non-crystalline Ti36W54N10, melted and then quenched by LDA on PBEsol geometries (remark: its elements have begun to separate, so it may depend on the cell's size; a learned potential made the glass) -> total DOS per atom at the Fermi energy 0.86 states/(eV atom)